Simulation summary

When VWO4 (I-4m2) is calculated with DFT-r2SCAN, the volume is 10.3 Å³/atom. When ZnCd₂Te₃ (Cm) (+1% uniaxial strain along [001]) is calculated with BLYP+D3, the volume is 33.9 Å³/atom.